Computed values

HLE17 predicts that Mo4GaS8 (F-43m) has a density of states within about 0.4 eV of the Fermi energy of 0.444 states/eV per atom, a DOS spin polarization near E$_F$ of -34.61 % and a largest single-site spin moment (m$_{max}$) of 0.247 Bohr magnetons. HISS gives a neutral Ge vacancy in Mg3Rh3Ge (R-3m) (28-atom cell) a density of states within about 0.4 eV of the Fermi energy of 0.210 states/eV per atom.